DFT results

SiSTe in P2₁/c, No. 14 by r2SCAN+D3(BJ) -> mean distance from Si to its 2 nearest neighbours 2.142 Å
Sr₂GaSiN in P2₁/m, No. 11 by r2SCAN -> mean distance from Si to its 2 nearest neighbours 2.413 Å